With PET-MAD-S 1.6 (machine-learned potential), we obtain for v_Mg× in Mg₂Sr₅Ba₅ (space group No. 12) (pure-element reservoirs, 36-atom supercell) an energy of formation of 0.62 eV.
Calculations on v_Y× (site 2 of 2) in Al₃In₃Y₂N₈ (space group No. 81) (pure-element reservoirs, 32-atom supercell) with GGA-PBEsol yield an energy of formation of 8.86 eV.
With WC, we obtain for v_Pt× (site 1 of 3) in PtSe (space group No. 84) (platinum-rich, 32 atoms/cell) (remark: doubtful: it includes the strain energy of another functional's geometry) an energy of formation of 1.29 eV.
Calculations on Tiᵢ× in Ti₄HfSe₈Te₂ (space group No. 164) (pure-element reservoirs, 45-atom supercell) with rVV10 (remark: doubtful) yield an energy of formation of -0.80 eV.
With SevenNet-0 (machine-learned potential), we obtain for v_Zr× in TaZrHfSi₆ (space group No. 3) (pure-element reservoirs, 36-atom supercell) an energy of formation of 3.11 eV.
With r²SCAN, we obtain for Oᵢ× in MnCrMg₆O₈ (space group No. 123) (pure-element reservoirs, 32-atom supercell) an energy of formation of 0.81 eV.
With r²SCAN, we obtain for Te_Ga× in Ga₂BaSe₂Te₂ (space group No. 66) (pure-element reservoirs, 42-atom supercell) (remark: doubtful) an energy of formation of 3.11 eV.
With GGA-PBEsol, we obtain for neutral antisite vanadium on the W sublattice (8-fold site) in W₃V₂Ti₂ (space group No. 166) (pure-element reservoirs, 28-atom supercell) an energy of formation of 0.26 eV.
With HSE, we obtain for v_Mo× (next to 2 Ti) in Mo₅TiGe₂ (space group No. 115) (pure-element reservoirs, 32-atom supercell) (remark: doubtful: it includes the strain energy of another functional's geometry) an energy of formation of 2.51 eV.
Calculations on Se_Te× (site 3 of 6) in Bi₄Sb₂Se₃Te₆ (space group No. 156) (pure-element reservoirs, 60-atom supercell) with r2SCAN+D3(BJ) yield an energy of formation of -0.09 eV.
With MS-B86bl, we obtain for v_Mo× (next to 10 Mo and 4 Ta) in Mo₂Ta (space group No. 123) (tantalum-rich, 24 atoms/cell) (remark: doubtful: it includes the strain energy of another functional's geometry) an energy of formation of 3.57 eV.
Calculations on v_Ta× (11-fold site) in AlTa₅Si₂ (space group No. 140) (pure-element reservoirs, 32-atom supercell) with GGA-PBEsol yield an energy of formation of 3.94 eV.